Simulation summary

Task: estimate the B3LYP-D4/C-PCM with 12 explicit outer waters result for [Cu(CH₂N₅)₂]⁻(aq) (linear, singlet, ligand bound by 2 ring N; ligand, in any protonation state: 5-aminotetrazolate).
Answer: average distance from copper to the nitrogen donor in the ligand's ring 1.882 Å, hydrogen-bond number N_HB (donor: solute, acceptor: outer waters) 2 and number of solute–outer water hydrogen bonds with the solute as acceptor 7

Q: What does B3LYP-D4/C-PCM with 12 explicit outer waters give for [Cu(C₂H₄N₄)(OH)(H₂O)₃]+ in water (square pyramidal, doublet, ligand bound by 1 ring N, protonated at ring N; ligand, in any protonation state: 3-amino-1,2,4-triazole)?
A: The average distance from copper to the nitrogen donor in the ligand's ring is 1.995 Å, the Cu–O(H) bond length (avg.) is 1.933 Å, the average Cu–OH₂ bond length is 2.150 Å, the hydrogen-bond number N_HB (donor: solute, acceptor: outer waters) is 7 and the number of solute–outer water hydrogen bonds with the solute as acceptor is 6.

Task: estimate the B3LYP-D4/C-PCM with 12 explicit outer waters result for [Cu(C₂H₄N₄)(H₂O)₂]+ in water (T-shaped, singlet, ligand bound by 1 ring N, protonated at ring N; ligand, in any protonation state: 3-amino-1,2,4-triazole) (remark: a structure keeps a stray imaginary mode).
Answer: average distance from copper to the nitrogen donor in the ligand's ring 1.937 Å, average Cu–OH₂ bond length 2.176 Å, hydrogen-bond number N_HB (donor: solute, acceptor: outer waters) 7 and number of solute–outer water hydrogen bonds with the solute as acceptor 2

Task: estimate the B3LYP-D4/C-PCM with 12 explicit outer waters result for [Cu(C₃H₃N₂)₂]⁻(aq) (linear, singlet, ligand bound by 2 ring N; ligand, in any protonation state: imidazole).
Answer: average distance from copper to the nitrogen donor in the ligand's ring 1.881 Å, hydrogen-bond number N_HB (donor: solute, acceptor: outer waters) 0.00 and number of solute–outer water hydrogen bonds with the solute as acceptor 3

Q: What does B3LYP-D4/C-PCM with 12 explicit outer waters give for aqueous [Cu(C7H6N2)(H2O)2]⁺ (T-shaped, singlet, ligand bound by 1 ring N, protonated at ring N; ligand, in any protonation state: benzimidazole)?
A: The average distance from copper to the nitrogen donor in the ligand's ring is 1.907 Å, the average Cu–OH₂ bond length is 2.136 Å, the hydrogen-bond number N_HB (donor: solute, acceptor: outer waters) is 5 and the number of solute–outer water hydrogen bonds with the solute as acceptor is 2.

Task: estimate the B3LYP-D4/C-PCM with 12 explicit outer waters result for [Cu(C₂H₃N₃)(H₂O)₅]2+ in water (octahedral, doublet, ligand bound by 1 ring N, protonated at ring N; ligand, in any protonation state: 1,2,3-triazole).
Answer: average distance from copper to the nitrogen donor in the ligand's ring 2.005 Å, average Cu–OH₂ bond length 2.183 Å, hydrogen-bond number N_HB (donor: solute, acceptor: outer waters) 11 and number of solute–outer water hydrogen bonds with the solute as acceptor 5

Q: What does B3LYP-D4/C-PCM with 12 explicit outer waters give for aqueous [Cu(C5H5N)(H2O)2]⁺ (T-shaped, singlet, ligand bound by 1 ring N; ligand, in any protonation state: pyridine)?
A: The average distance from copper to the nitrogen donor in the ligand's ring is 1.924 Å, the average Cu–OH₂ bond length is 2.137 Å, the hydrogen-bond number N_HB (donor: solute, acceptor: outer waters) is 4 and the number of solute–outer water hydrogen bonds with the solute as acceptor is 2.